LiOsF6 (P312) by DFT-HSE06 -> calculated density 5.146 g/cm^3, average nearest-neighbor distance 1.907 angstrom, lattice parameter along the a axis 4.971 angstrom, lattice parameter c 4.692 angstrom, Os-site bond length averaged over the 6 nearest neighbours 1.880 angstrom
Ba-Ir-Cu compound Ba2IrCu (R3m), -0.75% biaxial strain parallel to (0001) by DFT-HSE06 -> D(E) averaged from about 0.2 eV below to about 0.2 eV above EF 0.370 states/eV per atom, strain energy Es 1.218 meV per atom, mean in-plane normal stress in the tension-positive convention -0.719 GPa
HfTiS4 (P-3m1) by r2SCAN+D3(BJ) -> lattice parameter along the a axis 3.528 angstrom, lattice parameter c 11.56 angstrom, calculated density 4.726 g/cm^3, average nearest-neighbor distance 2.482 angstrom
barium gallium silicide BaGa4Si3 (P4/mmm) by r2SCAN+SOC -> cell volume per atom 20 Å³/atom
Zr-Al-Ga compound ZrAl2Ga (I4/mmm) by PET-OMAD-S (machine-learned potential) (remark: without LO-TO splitting) -> highest phonon wavenumber at q = 0 (without LO–TO splitting) 299 1/cm
gold strontium arsenide Au4SrAs2 (R-3m) by DFT-HSE06 -> calculated band-gap energy 0.0 eV
cesium magnesium gold sulfide CsMgAuS2 (Cmme) by DFT-r2SCAN -> cell volume per atom 27 Å³/atom
1T-HfS2 (P-3m1), uniaxial strain ∥ [1-100]: +1.2% by r2SCAN+D3(BJ) -> cell volume per atom 22 Å³/atom
silver copper antimonide AgCuSb (F-43m), -4.5% biaxial strain parallel to (001) by DFT-r2SCAN (remark: without LO-TO splitting) -> highest phonon wavenumber at q = 0 (without LO–TO splitting) 193 1/cm
A7 Sb, -1% biaxial strain parallel to (11-20) by DFT-PBEsol -> lowest zone-center optical phonon frequency (negative if imaginary) 80.74 1/cm
indium aluminum antimonide InAl3Sb4 (I-42m) by DFT-r2SCAN -> formation enthalpy -0.3 eV/atom
Sb4SeTe5 (R-3m) by r2SCAN+rVV10 -> cell volume per atom 32 Å³/atom